Simulation summary

bare Rh(111) surface, surface Rh atom (bonded to 9 Rh, and to Mo of the adsorbate; level with the adsorbate-free surface's top heavy atom) beside the adsorbed product of the step MoOCl4 → MoOCl3* + Cl*, coverage 1.01 per nm² by r²SCAN+rVV10 (remark: the product may have lower forms) => d_min(Rh–Rh) 2.61 Å, largest bonded Rh–Rh distance 2.78 Å, d(Rh–Mo_ads) 2.38 Å